HSE06 gives the Ge 3d5/2 XPS peak of ordered Ge0.5Si0.5O2 (space group P3121) a core-level binding energy referenced to the VBM of 28.47 eV.
HSE06 gives the Sb 3d5/2 core level of hexagonal GeSb2Te4 (space group R-3m) a core-level binding energy referenced to the VBM of 526.16 eV.
HSE06 gives the N 1s core level of ScAl7N8 (space group Cm) a core-level binding energy referenced to the VBM of 393.57 eV.
r²SCAN gives the Ag 3d XPS peak of Cs2AgNbSe4 (space group Fddd) (reference: silver, in space group 225) a core-level binding energy referenced to the VBM of 367.76 eV, a binding energy shift ΔEB of -0.54 eV, an initial-state shift of -1.39 eV and a final-state contribution to the CLS of 0.86 eV.
HSE06 gives the P 2p3/2 XPS peak of ordered Ga0.75Al0.25P (space group I-42m) a core-level binding energy referenced to the VBM of 127.80 eV.
r²SCAN gives the Se 3d XPS peak of cristobalite-like GeSe2 (space group I-42d) (reference: 2H-NbSe2, in space group 194) a core-level binding energy referenced to the VBM of 53.56 eV, a binding energy shift ΔEB of 0.46 eV, an initial-state shift of -0.15 eV and a final-state contribution to the CLS of 0.61 eV.
r²SCAN predicts that the As 3d XPS peak of Ca4AsNTe (space group Cmcm) (reference: arsenic, in space group 166) has a core-level binding energy referenced to the VBM of 39.47 eV, a binding energy shift ΔEB of -2.23 eV, an initial-state shift of -2.71 eV and a final-state contribution to the CLS of 0.48 eV.
HSE06 gives the Sr 3d5/2 core level of SrV2O6 (space group Pnma) a core-level binding energy referenced to the VBM of 128.98 eV.